Calculated properties

Compound, Space group, System, Method, Remark, Result
LiLaPtSn, No. 216, -, AM05, -, hole mass (harmonic mean over directions) 0.259 m_e
BaSrCdMoO6, No. 216, -, EV93, doubtful, hole mass (harmonic mean over directions) 0.695 m_e
NaScPb2O6, R3, -, HLE17, doubtful, hole mass (harmonic mean over directions) 4.339 m_e
SrPdBr6, No. 148, -, GLLB-SC, doubtful, hole mass (harmonic mean over directions) 5.473 m_e
In4GaN5, No. 166, -, DFT (PBEsol), doubtful: the gap is so narrow that the bands may be inverted, hole mass (harmonic mean over directions) 0.603 m_e
Na2SrSiO4, No. 121, -, OFR2, -, hole mass (harmonic mean over directions) 3.608 m_e
Rb2HfFBr5, I4mm, -, DFT (PBEsol), doubtful, hole mass (harmonic mean over directions) 0.922 m_e
RbAlBr3Cl3, P1, -, r²SCAN+D3(BJ)-ATM, doubtful, hole mass (harmonic mean over directions) 6.553 m_e
ScAsSSe3, No. 1, -, DFT (r2SCAN), -, hole mass (harmonic mean over directions) 1.459 m_e
AsVO4, No. 141, -, DFT (PBEsol), -, hole mass (harmonic mean over directions) 0.527 m_e
HfMnCoGe, No. 216, -, DFT (r2SCAN), -, hole mass (harmonic mean over directions) 0.368 m_e
Cs3PS3, No. 160, -, DFT (PBEsol), doubtful, hole mass (harmonic mean over directions) 1.989 m_e
BaLi2SiTe3Se, Cm, -, rev-vdW-DF2, -, hole mass (harmonic mean over directions) 0.540 m_e
boron subphosphide, No. 166, P = 15 GPa, DFT (PBEsol), doubtful, hole mass (harmonic mean over directions) 0.742 m_e
AgAl2S3I, No. 8, -, mTASK, doubtful, hole mass (harmonic mean over directions) 1.232 m_e
Ba2CN2I2, No. 12, -, DFT (r2SCAN), -, hole mass (harmonic mean over directions) 1.305 m_e
Ga4SnSb2Se, I-42m, -, TASK, -, hole mass (harmonic mean over directions) 0.093 m_e
KBa2O6At, R-3, -, DFT (PBEsol), -, hole mass (harmonic mean over directions) 2.067 m_e; elastic constant C11 96.88 GPa; elastic constant C12 45.58 GPa; elastic constant C13 34.16 GPa; elastic constant C33 96.63 GPa
RbNaMg2As2, No. 99, -, TPSS, doubtful, hole mass (harmonic mean over directions) 0.627 m_e
AgAlGeSe4, No. 82, -, DFT (r2SCAN), -, hole mass (harmonic mean over directions) 1.158 m_e
RaMg2TeS2, Immm, -, DFT (r2SCAN), doubtful, hole mass (harmonic mean over directions) 0.456 m_e
HgMg3S3Se, No. 160, -, DFT (r2SCAN), -, hole mass (harmonic mean over directions) 0.473 m_e
CaMgC4, No. 65, -, DFT (LDA), -, hole mass (harmonic mean over directions) 1.349 m_e
BaCaF4, Cmc21, -, vdW-DF-C09, doubtful, hole mass (harmonic mean over directions) 4.149 m_e
Pb4SSe2Te, C2/m, -, DFT (PBEsol), doubtful, hole mass (harmonic mean over directions) 0.109 m_e
Cs2N3I, P4/mbm, -, hybrid DFT (HSE06), doubtful, hole mass (harmonic mean over directions) 1.560 m_e
CsRbLi2Br3Cl, Amm2, -, DFT (PBEsol), doubtful, hole mass (harmonic mean over directions) 1.230 m_e
MoWO6, No. 35, -, DFT (PBEsol), doubtful, hole mass (harmonic mean over directions) 1.800 m_e
TlTeS, No. 1, -, r²SCAN+SOC, -, hole mass (harmonic mean over directions) 0.330 m_e
LuTeF, No. 166, -, DFT (r2SCAN), -, hole mass (harmonic mean over directions) 0.284 m_e
AgAlTe2, P42/m, -, WC, -, hole mass (harmonic mean over directions) 0.503 m_e; elastic constant C11 19.22 GPa; elastic constant C12 13.02 GPa; elastic constant C13 1.62 GPa; elastic constant C33 24.17 GPa
Sr2HgO2Cl2, No. 12, -, AM05, doubtful, hole mass (harmonic mean over directions) 3.078 m_e